Compound, Symmetry, System, Theory, ¹¹⁵In nuclear quadrupole coupling constant [MHz], Spin-up minus spin-down electron count in the atom's Voronoi cell [electrons]
bixbyite In2O3, Ia-3, "complex of a hafnium-on-indium substitution and a magnesium-on-indium substitution, charge +1, spin 1/2, on the In site with 6 O at a mean 2.18 Å and the In site with 6 O at a mean 2.19 Å, about C1 symmetry, nucleus: In with 5 O at 2.09 to 2.19 Å, 2.58 Å from the atom with the most spin", r²SCAN on HSE06 geometries, 135, -0.005